First-principles data

At the PBEsol level, ZrSiO4 (space group Cmmm) shows a calculated Eg (direct) of 1.337 eV.
According to rVV10, CaSe2 (space group I4/mmm) (+3% [001] uniaxial strain, lateral dimensions fixed) (remark: doubtful: the gap is so narrow that the bands may be crossed or inverted) has a calculated E_gap of 0.0 eV.